Simulation summary

When tetragonal LiZrIn₆ [P4/mmm, No. 123] is calculated with MGGAC, the density of states within about 0.2 eV of the Fermi level is 0.325 states/eV per atom. When rhombohedral InTi₂AlSb₄ [R3m, No. 160] is calculated with PBEsol, the density of states within about 0.2 eV of the Fermi level is 0.598 states/eV per atom, the spin polarisation near the Fermi level is -17.38 % and the largest spin moment on one atom is 0.780 μB. When tetragonal SrYGa [P4/nmm, No. 129] is calculated with HISS+SOC, the density of states within about 0.2 eV of the Fermi level is 0.175 states/eV per atom. When cubic ZrNbVW [F4̄3m, No. 216] is calculated with r2SCAN, the density of states within about 0.2 eV of the Fermi level is 1.435 states/eV per atom, the mean Fermi velocity is 4.245 10⁵ m/s, the Drude plasma energy (mean over directions) is 6.734 eV and the resistivity times mean free path, ρλ (mean over directions) is 5.262 10⁻¹⁶ Ω m². We ran HSE06 on tetragonal IrAgCu₂ [P4/mmm, No. 123] and found that its density of states within about 0.2 eV of the Fermi level is 0.594 states/eV per atom, its mean Fermi velocity is 5.088 10⁵ m/s, its shear modulus (Hill average) is 46.94 GPa, its Young's modulus (Hill average) is 127.9 GPa, its elastic constant C11 is 212.3 GPa and its elastic constant C12 is 146.3 GPa. We ran HSEsol on rhombohedral In₃BP₃As [R3m, No. 160] and found that its density of states within about 0.2 eV of the Fermi level is 0.026 states/eV per atom. When Ni2CuSn [I4/mmm] (-1% biaxial strain in the (001) plane) is calculated with LDA+SOC, the density of states within about 0.2 eV of the Fermi level is 0.541 states/eV per atom and the mean Fermi velocity is 5.314 10⁵ m/s. We ran revTPSS on hexagonal Be [P6₃/mmc, No. 194] (applied [0001]–[112̄0] shear of +1.8%) and found that its density of states within about 0.2 eV of the Fermi level is 0.069 states/eV per atom, its Drude plasma energy (mean over directions) is 5.783 eV, its resistivity times mean free path, ρλ (mean over directions) is 18.85 10⁻¹⁶ Ω m², its energy relative to the unstrained cell is 1.385 meV/atom and its shear stress is 3.131 GPa. When tetragonal ZrIr₂Zn [P4/mmm, No. 123] ((110)-plane biaxial strain: -1.5%) is calculated with r2SCAN, the density of states within about 0.2 eV of the Fermi level is 0.208 states/eV per atom, the mean Fermi velocity is 5.852 10⁵ m/s, the energy relative to the unstrained cell is 9.198 meV/atom and the mean in-plane stress, positive in tension is -6.309 GPa. When rhombohedral In₂CO [R3̄m, No. 166] is calculated with optB86b-vdW, the density of states within about 0.2 eV of the Fermi level is 0.145 states/eV per atom. When W8Hg [I4/mmm] (on the lattice of Ta8Hg) is calculated with r2SCAN+SOC, the density of states within about 0.2 eV of the Fermi level is 0.620 states/eV per atom. We ran LDA on A7 Sb (under biaxial strain of +1% in the (112̄0) plane, other dimensions fixed) (remark: doubtful: the k-mesh, or the interpolation on it, may be too coarse) and found that its density of states within about 0.2 eV of the Fermi level is 0.075 states/eV per atom.